Calculated properties

| Formula | Case | Theory | Remark | NQCC C_Q for ¹⁷O [MHz] |
|---|---|---|---|---|
| In-Ga-O in the amorphous phase (In:Ga at. ratio 1:5) | O atom (bonded to 1 In and 2 Ga at 1.85 to 2.04 Å), defect-free, quenched sample 5 | r2SCAN with semicore states | such values missed their lab check; a learned potential made the glass | 5.92 |
| non-crystalline In–Ga–Zn oxide with [In]:[Ga]:[Zn] = 1:1:2 | O atom (bonded to 1 In, 1 Ga and 1 Zn at 1.83 to 2.18 Å), defect-free, quenched sample 8 | r2SCAN with semicore states | such values missed their lab check; a learned potential made the glass | 3.29 |
| non-crystalline In–Ga–Zn oxide with [In]:[Ga]:[Zn] = 1:4:1 | O atom (bonded to 3 Ga; 2.85 Å from the defect) at an O vacancy holding two H (charge 0; as two H on metals; the missing O was bonded to 1 In, 1 Ga and 1 Zn; nearest metals Ga at 1.7 Å, Zn at 2.1 Å, In at 2.3 Å, Ga at 3.3 Å and Ga at 3.7 Å) | HSE06 on r2SCAN geometries | such values missed their lab check; a learned potential made the glass | 4.69 |
| amorphous In-Zn oxide (In:Zn = 1:2) | O atom (bonded to 1 In and 3 Zn; 3.75 Å from the defect) at an O vacancy (charge +2; the missing O was bonded to 1 In and 3 Zn; nearest metals Zn at 2.5 Å, In at 2.8 Å, Zn at 2.9 Å, Zn at 3.0 Å and Zn at 3.1 Å) | LAK on r2SCAN geometries | such values missed their lab check; a learned potential made the glass | -1.88 |
| Ga-Zn-O in the amorphous phase (Ga:Zn at. ratio 1:1) | O atom (bonded to 2 Ga and 1 Zn at 1.83 to 2.06 Å), defect-free, quenched sample 6 | r2SCAN with semicore states | such values missed their lab check; a learned potential made the glass | 5.25 |
| amorphous In-Ga-Zn oxide (In:Ga:Zn = 1:2:1) | O atom (bonded to 1 In, 1 Ga and 2 Zn; 3.95 Å from the defect) at an O vacancy (charge +2; the missing O was bonded to 2 Ga and 2 Zn; nearest metals Ga at 2.1 Å, Zn at 2.2 Å, Zn at 2.5 Å, Ga at 2.6 Å and Ga at 3.4 Å) | LAK on r2SCAN geometries | such values missed their lab check; a learned potential made the glass | 1.56 |
| In-Ga-O in the amorphous phase (In:Ga at. ratio 2:1) | O atom (bonded to 1 In and 2 Ga; 2.55 Å from the defect) at an O vacancy holding one H (charge -1; as H on metal; the missing O was bonded to 4 In; nearest metals In at 2.1 Å, In at 2.2 Å, In at 2.3 Å, In at 2.4 Å and Ga at 2.7 Å) | HSE06 on r2SCAN geometries | such values missed their lab check; a learned potential made the glass; it may ionize in a larger cell; metals trap two of the electrons, and in HSE06 such forms are almost never as stable as charge +1 | 5.49 |
| non-crystalline In–Ga–Zn oxide with [In]:[Ga]:[Zn] = 3:2:1 | O atom (bonded to 1 In, 1 Ga and 2 Zn; 2.22 Å from the defect) at an O vacancy (charge +2; the missing O was bonded to 1 In and 2 Ga; nearest metals Ga at 1.9 Å, Ga at 2.1 Å, In at 2.1 Å, In at 3.3 Å and Ga at 3.5 Å) | HSE06 on r2SCAN geometries | such values missed their lab check; a learned potential made the glass; includes a lasting rearrangement of the glass | 3.60 |
| amorphous In-Ga-Zn oxide (In:Ga:Zn = 2:3:1) | O atom (bonded to 1 In and 2 Ga at 1.83 to 2.13 Å) (the lower in coupling of 2 such), defect-free, quenched sample 7 | LAK on r2SCAN geometries | such values missed their lab check; a learned potential made the glass | 4.24 |
| Ga-Zn-O in the amorphous phase (Ga:Zn at. ratio 5:1) | O atom (bonded to 2 Ga and 1 Zn at 1.83 to 2.01 Å), defect-free, quenched sample 7 | r2SCAN with semicore states | such values missed their lab check; a learned potential made the glass | 6.37 |
| In-Zn-O in the amorphous phase (In:Zn at. ratio 1:5) | O atom (bonded to 1 In and 3 Zn at 1.92 to 2.28 Å), defect-free, quenched sample 3 | LAK on r2SCAN geometries | such values missed their lab check; a learned potential made the glass | -2.05 |
| In-Ga-O in the amorphous phase (In:Ga at. ratio 1:2) | O atom (bonded to 2 In and 1 Ga at 1.82 to 2.15 Å), defect-free, quenched sample 6 | r2SCAN with semicore states | such values missed their lab check; a learned potential made the glass | 5.22 |